First-principles data

| Compound | Space group | Case | Theory | Result |
|---|---|---|---|---|
| trigonal BaCa₂P₂ | P3̄m1 | ε_[112̄0] = +3%, uniaxial | r2SCANh | calculated Eg 2.24 eV |
| trigonal Ti₂PtAl₃ | P3m1 | - | r2SCAN meta-GGA | density of electronic states g(E) within roughly 0.2 eV on either side of the Fermi level 0.543 states/eV per atom |